Computed values

According to DFT (LDA), Ni11Ge2Te4 [P4mm, tetragonal] has a DOS near E_F (about ±0.4 eV) of 0.740 states/eV per atom. According to DFT-PBE, MnFe3Ni12 [P4/mmm, tetragonal] (+1.6% (001) biaxial strain) has a DOS near E_F (about ±0.4 eV) of 0.840 states/eV per atom, a spin polarisation of the electronic states near the Fermi level of -42.97 % and a largest single-site spin moment (m_max) of 3.292 μ_B. According to revPBE, Ti2CrMoAl12 [P4/mmm, tetragonal] has a DOS near E_F (about ±0.4 eV) of 0.382 states/eV per atom, a spin polarisation of the electronic states near the Fermi level of -3.00 % and a largest single-site spin moment (m_max) of 1.973 μ_B. At the r²SCAN+D3(BJ) level, NbVWS8 [Cm, monoclinic] (at a pressure of 2 GPa) shows a DOS near E_F (about ±0.4 eV) of 0.252 states/eV per atom.